{"compound": "scandium bromide", "system": "O_Br in a sheet, substituted fraction x = 1/24", "method": "HSE06", "remark": "doubtful: it includes the strain energy of another functional's geometry", "substitutional energy [eV]": 1.09}
{"compound": "MgN₆Ti₅", "space_group": "No. 12", "system": "Zr_Ti (site 3 of 3), substituted fraction x = 1/15", "method": "PBEsol", "substitutional energy [eV]": 0.47}
{"compound": "RbScTe₂", "space_group": "No. 160", "system": "Se_Te (site 2 of 2), substituted fraction x = 1/14", "method": "PET-OMAD-S (machine-learned potential)", "substitutional energy [eV]": -0.60}
{"compound": "Cu₄Ge₄Ta₅", "space_group": "No. 2", "system": "Nb_Ta (11-fold site), substituted fraction x = 1/10", "method": "PBEsol", "substitutional energy [eV]": -0.30}
{"compound": "YbHg2", "space_group": "P6/mmm", "system": "Sc substituting for Yb, 1 in 12", "method": "vdW-DF2", "substitutional energy [eV]": 1.26}
{"compound": "Zr6AuSn", "space_group": "Pm-3", "system": "Bi substituting for Sn, 1 in 4", "method": "SevenNet-l3i5 (machine-learned potential)", "substitutional energy [eV]": 0.65}
{"compound": "B2 MnPd", "space_group": "No. 221", "system": "Cd_Pd, substituted fraction x = 1/16", "method": "PET-OMat-S (machine-learned potential)", "remark": "not the ground state", "substitutional energy [eV]": 1.13}
{"compound": "2H-tungsten disulfide", "system": "Li_W, substituted fraction x = 1/8", "method": "SevenNet-0+D3(BJ) (machine-learned potential)", "substitutional energy [eV]": 2.08}
{"compound": "Al₃Ru₂", "space_group": "No. 139", "system": "Na_Ru, substituted fraction x = 1/10", "method": "HSE06", "remark": "doubtful: it includes the strain energy of another functional's geometry", "substitutional energy [eV]": 4.11}
{"compound": "Au₂Nb", "space_group": "No. 191", "system": "In_Au, substituted fraction x = 1/18", "method": "HSE06", "remark": "doubtful", "substitutional energy [eV]": 0.54}
{"compound": "Si₄TaW", "space_group": "No. 12", "system": "Bi_Si (next to 5 Si, 4 Ta and 1 W), substituted fraction x = 1/24", "method": "PET-OMAD-S (machine-learned potential)", "substitutional energy [eV]": 3.33}
{"compound": "GeSi₇Sn₄", "space_group": "No. 1", "system": "Al_Sn (site 2 of 4), substituted fraction x = 1/12", "method": "PBEsol", "substitutional energy [eV]": -0.11}
{"compound": "Cu₃Nb₄", "space_group": "No. 65", "system": "Mo_Nb (15-fold site), substituted fraction x = 1/16", "method": "HSE06", "substitutional energy [eV]": 0.59}
{"compound": "GaAlO3", "space_group": "Cm", "system": "Hg substituting for Ga (site 2 of 3), 1 in 9", "method": "PBEsol", "substitutional energy [eV]": 5.05}
{"compound": "NbO₅Ta", "space_group": "No. 5", "system": "H_O (site 1 of 6), substituted fraction x = 1/20", "method": "optB88-vdW", "remark": "doubtful: it includes the strain energy of another functional's geometry", "substitutional energy [eV]": 5.21}
{"compound": "Ba₂O₆ScZr", "space_group": "No. 225", "system": "C_O, substituted fraction x = 1/18", "method": "SevenNet-0 (machine-learned potential)", "substitutional energy [eV]": 2.77}
{"compound": "Al₃Ca₂Pd", "space_group": "No. 166", "system": "Ge_Al, substituted fraction x = 1/12", "method": "PBEsol", "substitutional energy [eV]": -0.35}
{"compound": "CaGa₆Pt₄", "space_group": "No. 187", "system": "Ag_Pt (10-fold site), substituted fraction x = 1/12", "method": "r2SCAN", "remark": "doubtful", "substitutional energy [eV]": 1.63}
{"compound": "O₆SbSr₂Tl", "space_group": "No. 148", "system": "Ge_Tl, substituted fraction x = 1/4", "method": "PBEsol", "substitutional energy [eV]": -2.20}
{"compound": "Ti2ZnN", "space_group": "P63/mmc", "system": "H substituting for N, 1 in 8", "method": "PET-MAD-S 1.6 (machine-learned potential)", "substitutional energy [eV]": 4.53}
{"compound": "scheelite-type calcium molybdate", "system": "Pd_Ca, substituted fraction x = 1/4", "method": "HSE06", "substitutional energy [eV]": 7.93}
{"compound": "BaIn₉Ir₂", "space_group": "No. 191", "system": "Zn_In (10-fold site), substituted fraction x = 1/18", "method": "PBEsol", "substitutional energy [eV]": 0.24}
{"compound": "VCo3", "space_group": "Pm-3m", "system": "W substituting for V, 1 in 8", "method": "PET-MAD-S 1.6 (machine-learned potential)", "substitutional energy [eV]": 0.62}
{"compound": "silica", "space_group": "No. 122", "system": "Mg_Si, substituted fraction x = 1/16", "method": "SevenNet-0 (machine-learned potential)", "substitutional energy [eV]": 6.27}
{"compound": "Mg2B", "space_group": "C2/m", "system": "P substituting for B, 1 in 18", "method": "HSE06", "substitutional energy [eV]": 0.05}
{"compound": "Ba3Hf2O7", "space_group": "I4/mmm", "system": "Ca substituting for Ba (9-fold site), 1 in 6", "method": "PBEsol", "substitutional energy [eV]": 0.27}
{"compound": "Hf₃S₈Sr₂", "space_group": "No. 12", "system": "Br_S (site 1 of 3), substituted fraction x = 1/16", "method": "rSCAN", "remark": "doubtful: it includes the strain energy of another functional's geometry", "substitutional energy [eV]": 0.95}
{"compound": "Sr3MgN", "space_group": "R-3m", "system": "P substituting for N, 1 in 7", "method": "r2SCAN", "substitutional energy [eV]": -1.02}
{"compound": "pyrochlore lanthanum stannate", "system": "Br_O (next to 4 La), substituted fraction x = 1/28", "method": "SevenNet-l3i5+D3(BJ) (machine-learned potential)", "substitutional energy [eV]": 6.52}
{"compound": "WC-type hafnium monosulfide", "system": "Br_S, substituted fraction x = 1/18", "method": "PBEsol", "substitutional energy [eV]": 2.96}
{"compound": "L12 FePd₃", "system": "Ni_Fe, substituted fraction x = 1/8", "method": "PET-OMat-S (machine-learned potential)", "substitutional energy [eV]": 0.47}
{"compound": "MnPt", "space_group": "No. 123", "system": "Ag_Mn, substituted fraction x = 1/16", "method": "SevenNet-l3i5 (machine-learned potential)", "remark": "doubtful: it relaxed to a cell whose proportions differ from the given one's by over 8%", "substitutional energy [eV]": 1.07}